First-principles data

| formula | case | theory | remark | result |
|---|---|---|---|---|
| O_i in a-In-Ga-Zn-O (In:Ga:Zn = 4:2:3) | site-averaged | hybrid DFT (HSE06) | a learned potential made the glass; not checked against measurements, and a related check on crystals missed; the RPA puts such levels lower in energy | transition level below conduction band (0/-2) 0.75 eV |
| T-phase (P42/nmc) Hf0.5Zr0.5O2 (001) film with 2 layers of metal ions and vacuum on both sides | uncapped and unpassivated, fixed symmetry, Hf and Zr on alternating atomic planes, hkl referred to a 3.6 × 3.6 × 5.2 Å cell | PBEsol on r2SCAN+rVV10 geometries | not checked against measurements; keeps its phase only while its symmetry is held | surface energy (mean of both faces) 1.3 J/m²; energy relative to the bulk monoclinic (P21/c) phase 1130.2 meV per cation; magnitude of the difference between its faces' vacuum levels 0.00 eV |